InSbTe (space group Pnma), (001) surface
functional: r2SCAN+rVV10
E_surf: 0.42 J/m^2

AgAl5S8 (space group F-43m), (210) surface
functional: r2SCAN+rVV10
E_surf: 0.67 J/m^2